Simulation summary

Calculations on the etch step (*O)3SiF + HF(g) + H2O(g) → (*O)2SiF2 + *OH + H2O(g) (HF breaking the Si-O back bond, with H2O as the proton's relay; biaxially strained by -4%) on (101) surface of α-cristobalite SiO2 with a single-silanol density of 4.9 nm⁻² (supercell cross-section 1.50 nm²) with RPBE//r2SCAN+rVV10 (remark: r2SCAN+rVV10 missed its lab check on barriers) yield a reaction barrier measured from the adsorbed initial state of 1.82 eV, a ΔE_TS vs. isolated reactants of 1.14 eV and a backward activation energy E_a,b (adsorbed products as reference) of 0.53 eV. With r2SCAN+rVV10, we obtain for the etch step F2(g) → F (on a further H) + F (on a further Si), with the surface's Si-H parted, which frees HF (the first reaction of F2 near the Si-H end group's bond of (*Si)(*SiH)2SiH) on H/Si(110) at a coverage of one H on every top-layer Si atom (supercell cross-section 1.25 nm²) (remark: this method missed its lab check on barriers; another bond may react more easily; no saddle was found) a reaction barrier relative to the initial structure of the pathway of 0.00 eV. With r2SCAN+rVV10, we obtain for the reaction Al(CH3)3(g) → Al(CH3)2* + CH3* (dissociative adsorption; Al(CH3)2 goes to the Ge rest atom and CH3 to the Ge adatom) at an adatom and the nearest rest atom (bare Ge and bare Ge) on adatom-reconstructed clean Ge(111)-2×2 (periodic surface cell, 1.66 nm²) (remark: this method missed its lab check on barriers) an activation energy with respect to the adsorbed reactant of 0.36 eV, an energy of the transition state above the separated reactants of -0.61 eV and a reverse barrier of 0.64 eV. Calculations on the reaction Si-Si + HCl → Si-Cl + H-Si of one molecule with one Si-Si bond in a-SiOₓ (x = 1.5, Si44O66 model) (at the bond with the lowest-energy activated complex found) with rev-vdW-DF2 on r2SCAN+rVV10 geometries (remark: barely checked against measurements; the glass is a bond-switching model; probably about 0.2 eV too low, to judge by coupled cluster on molecules) yield a barrier to reaction from the molecule's energetically most favourable state beside the bond of 1.12 eV. With ωB97M-V//r2SCAN+rVV10 with a CCSD(T) cluster correction, we obtain for the reaction Br* + H* → HBr(g) (recombinative desorption) at two bonded surface atoms (C-Br and C-H) on (110) surface of diamond covered with hydrogen except at the reaction site (periodic surface cell, 1.07 nm²) (remark: r2SCAN+rVV10 missed its lab check on barriers; a higher saddle may lie on the way; a lower path may exist; the products lie above the transition state; the saddle covers only part of the step; the saddle may be that of another motion; the surface rearranged as it relaxed) an activation energy of 2.14 eV. With HSE06-D3(BJ)//r2SCAN+rVV10, we obtain for the etch step H(g) → H (on the site's neighbour N), with the surface's Si-N parted (the first reaction of H• near the Si-N back bond of (*N)2SiF2; once the site has reacted with 1 HF) on amorphous Si3N4 surface with 4.3 F/nm² and 4.3 NH/nm² (near the site: one N that starts bonded to Si at 1.72, Si at 1.74 and Si at 1.77 Å, 1.16 nm² cell) (remark: this method missed its lab check on barriers; another bond may react more easily; its edge-sharing tetrahedra may be unusually reactive; one patch of a glass that a learned potential made; one site of one small amorphous model; semilocal DFT tends to lower or remove radicals' barriers; the surface is metastable, as it has a lower form) a reaction barrier measured from the adsorbed initial state of 0.62 eV, a ΔE_TS vs. isolated reactants of 0.58 eV, a reverse barrier of 0.79 eV and a ΔE‡_overall (maximum of E_j − E_i with state j after state i) of 0.62 eV. Calculations on the ligand transfer O* + CF4 → O-CF3* + F*, which hands F to a top Al atom (originally bonded to 3 O) on bare amorphous Al2O3 surface (1.11 nm^2 surface supercell) with ωB97M-V//r2SCAN+rVV10 (remark: not checked against measurements; one patch of a glass that a learned potential made) yield a reaction barrier with respect to the adsorbed reactant of 1.80 eV, a ΔE_TS (relative to the separated reactants) of 1.51 eV, a reverse barrier of 3.95 eV and a maximum energy climb along the reaction path, from any state to a later one of 1.80 eV. With HSE06-D3(BJ)//r2SCAN+rVV10, we obtain for the etch step (*Ge)2(*GeH)Si(OH) + H2O(g) → (*Ge)2Si(OH)2 + *GeH2 (H2O breaking the Si-Ge dimer bond) on Si0.5Ge0.5(100) surface with OH on the Si atom and H on the Ge atom of every dimer, on alternating sides of the dimer row (site: Si, initial bonds: O 1.66 Å, Ge 2.39 Å, Ge 2.39 Å, Ge 2.46 Å, bond broken: 2.46 Å, cell area: 1.22 nm²) (remark: r2SCAN+rVV10 missed its lab check on barriers; one random arrangement of the alloy) a reaction barrier measured from the adsorbed initial state of 1.35 eV, a ΔE_TS vs. isolated reactants of 0.79 eV and a reverse barrier of 1.61 eV.